Simulation summary

Sr₆ZrO₈ (Fm3̄m); hybrid DFT (HSE06); volume 17.4 Å³/atom
La2InGa (P4/mmm); DFT (PBEsol); bulk modulus 56 GPa